DFT results

rearranged form of amorphous Si3N4 with NH2 and NH, then modified (added HCl: 5.2 per nm²), recoil ejection of NH4 from the surface, kick along the outward normal to the group NH4 as a whole, which has no covalent bonds to the surface and whose N lies 1.01 Å below the highest atom, 1.16 nm² cell at 0 K | r2SCAN molecular dynamics (remark: not checked against measurements; a learned potential made the glass) | estimated outward translational kinetic energy of emitted NH4 far from the surface, given a recoil of 5.975 eV: 0.24 eV | estimated outward translational kinetic energy of emitted NH4 far from the surface, given a recoil of 7.923 eV: 2.25 eV